When the Mg-Ag-Zn compound MgAg6Zn (No. 187) is calculated with DFT-r2SCAN, the intraband plasma frequency is 7.42 eV, the Fermi-surface rms average of vF is 12.2 ×10⁵ m/s, the ρ·λ is 11.7 ×10⁻¹⁶ Ω m², the minimum plasma frequency is 6.91 eV, the highest plasma frequency ωp in any direction is 8.36 eV and the ρλ product along the best axis is 9.61 ×10⁻¹⁶ Ω m².